Simulation summary

| Crystal | System | Method | Remark | Δμ_spin of the ferromagnetic slab (coated − uncoated) [μB per molecule] |
|---|---|---|---|---|
| bare Ni(111) | ordered monolayer of the thiol C12H23F3S (R-SH → RS* + ½ H2, R = 12,12,12-trifluorododecyl), 4.81 molecules per nm², 1 per cell | r2SCAN+rVV10 on rev-vdW-DF2 geometries | not checked against measurements; uncertain by about 0.2 μB | -0.4 |
| bare Co(0001) surface | ordered monolayer of the phosphonic acid C18H39O3P (R-PO(OH)2 → RPO3H* + ½ H2, R = octadecyl), grafting density 3.17 molecules/nm², 1 per simulation cell | rev-vdW-DF2 | not checked against measurements; uncertain by about 0.2 μB | 0.1 |